| compound | space group | case | measured | method | remark | result |
|---|---|---|---|---|---|---|
| LaNi2GeSb | P4/nmm | (110) slab, 4.3 Å thick layer | - | HSE06 hybrid DFT | - | electronic density of states near the Fermi level (within about 0.2 eV) 0.416 states/eV per atom |
| Ca3Ag2Zn | P4/mmm | (101) surface, 6.9 Å film | - | r2SCAN meta-GGA | - | surface energy 0.84 J/m^2 |
| SrCuNiF6 (strontium copper nickel fluoride) | C2 | - | - | HISS | - | net spin moment 0.33 μB/atom |
| Ni8In2Bi intermetallic | P4/mmm | cobalt atom occupying a nickel lattice site (Co_Ni) (site 2 of 3), 1/32 substitution | - | MACE-MPA-0 (machine-learned potential) | - | substitutional energy 0.50 eV |
| Mg2Au2Ag intermetallic | P4/mbm | lithium atom occupying a silver lattice site (Li_Ag), 1/8 substitution | - | r2SCAN+SOC | - | electronic density of states near the Fermi level (within about 0.4 eV) 0.289 states/eV per atom |
| Nb6CP2 | C2/m | - | - | HSE06 hybrid DFT | - | electronic density of states near the Fermi level (within about 0.4 eV) 0.353 states/eV per atom |
| ordered Ag2ZnSn0.5Si0.5O4 | P1 | - | - | SevenNet-0 (machine-learned potential) | - | volume per atom 14.5 A^3/atom |
| Bi2GeO5 | Cm | chlorine atom occupying an oxygen lattice site (Cl_O) (site 3 of 4), 1/20 substitution | Bi2GeO5 (orthorhombic, Cmc21): optical gap = 3.35 eV (powder, nanostructure, from absorption edge near 370 nm, nanosheet microflowers, UV-vis diffuse reflectance) | HSE06 hybrid DFT | - | calculated largest gap near EF 2.797 eV; calculated HOMO-LUMO gap 0.000 eV |
| V2CS2 | P-3m1 | 2D form, layer count 3 | - | r2SCAN+D3(BJ) | - | electronic density of states near the Fermi level (within about 0.2 eV) 0.328 states/eV per atom |
| Tl2RuCl2Br4 | C2/m | - | - | r2SCAN meta-GGA | - | lattice constant a 11.98 Å; unit cell dimension b 7.413 Å; unit cell dimension c 7.553 Å; mass density 5.694 g/cc; nearest-neighbor distance averaged over all atoms 2.626 Å; cell angle beta (conventional cell) 128.5 deg |
| AuCuF6 (gold copper fluoride) | P2_1/c | (010) slab, 11.0 Å thick layer | - | GGA-PBEsol | - | surface energy 0.51 J/m^2 |
| Au2Ag3Zn6 | - | (001) film, about 10 Å thick (on the ordered crystal's own axes) | - | HISS | doubtful | work function Φ 4.55 eV |
| K2PbZrSe4 | #10 | Rb on the K site (site 1 of 2), 1 of 8 replaced | - | HSEsol | - | calculated largest gap near EF 0.973 eV; calculated HOMO-LUMO gap 0.973 eV |
| Mg8Au3Sn2 intermetallic | Cmmm | (010) slab, 13.7 Å thick layer | - | r2SCAN+D3(BJ) | - | electronic density of states near the Fermi level (within about 0.2 eV) 0.476 states/eV per atom |
| cation-ordered orthorhombic ZnTiN2 | - | - | - | HSE06 hybrid DFT | - | lattice constant a 5.658 Å; unit cell dimension b 6.536 Å; unit cell dimension c 5.186 Å; mass density 4.893 g/cc; nearest-neighbor distance averaged over all atoms 1.944 Å; shortest interatomic distance 1.906 Å |
| ordered In0.75Al0.25Sb | R3m | silicon atom occupying an antimony lattice site (Si_Sb) (site 4 of 4), 1/16 substitution | - | GGA-PBEsol | - | calculated HOMO-LUMO gap 0.000 eV |
| Sc5Ag4Zn intermetallic | P4/mmm | (110) slab, 4.8 Å thick layer | - | HISS | - | calculated band gap Eg 0.00 eV |
| Co4Al5Si (cobalt aluminum silicide) | C2/m | (010) slab, 5.9 Å thick layer | - | PET-OMat-S (machine-learned potential) | - | surface energy 1.76 J/m^2 |
| LuAuAl intermetallic | P31m | - | - | r2SCAN meta-GGA | - | lattice constant a 7.131 Å; unit cell dimension c 4.045 Å |
| BaCuSe2 (barium copper selenide) | P4/nmm | (001) slab, 9.4 Å thick layer | - | HSE12s | - | work function Φ 5.44 eV |
| TiRuIrSn | I-4m2 | Al substituting for Sn, 1 in 8 | - | HSE06 hybrid DFT | - | electronic density of states near the Fermi level (within about 0.4 eV) 0.217 states/eV per atom |
| Fr2PdSe2 | Immm | Cl substituting for Se, 1 in 14 | - | r2SCAN+D3(BJ)-ATM | doubtful: it includes the strain energy of another functional's geometry | substitutional energy -0.36 eV |
| Nb2MoAlC2 | P3m1 | neutral Mo-on-Al antisite (next to 6 Al, 3 Mo and 3 Nb), 48-atom cell | - | r2SCAN+SOC | - | electronic density of states near the Fermi level (within about 0.4 eV) 0.410 states/eV per atom |
| Fe2Co2Pd intermetallic | I4/mmm | - | - | GGA-PBEsol | - | electronic density of states near the Fermi level (within about 0.2 eV) 0.814 states/eV per atom; DOS spin polarization near EF -44.71 %; isotropic shear modulus μ (Hill approximation) 86.39 GPa; isotropic Young's modulus in the Voigt–Reuss–Hill (VRH) scheme 227.8 GPa; c11 287.4 GPa; c12 145.6 GPa |